| compound | system | functional | remark | ¹¹⁵In C_Q [MHz] |
|---|---|---|---|---|
| InGaZnO₄ (amorphous, low density, 4.75 g/cm³) | In atom (bonded to 5 O at 2.08 to 2.41 Å), sample 8, generated by quenching, no defect introduced | LAK on r2SCAN geometries | such values missed their lab check, which had only other elements; a learned potential made the glass | -157 |